Simulation summary

HSE06 on r2SCAN geometries run on amorphous InGaZnO4, O atom (bonded to 1 In, 1 Ga and 1 Zn; 3.98 Å from the defect) at an O vacancy holding one H (charge -1; as H on metal; the missing O was bonded to 2 In and 1 Zn; nearest metals In at 2.0 Å, In at 2.1 Å, Zn at 2.4 Å, Ga at 2.8 Å and Ga at 2.9 Å) (remark: such values missed their lab check; a learned potential made the glass; metals trap two of the electrons, and in HSE06 such forms are almost never as stable as charge +1) finished: quadrupole coupling C_Q of ¹⁷O = 4.50 MHz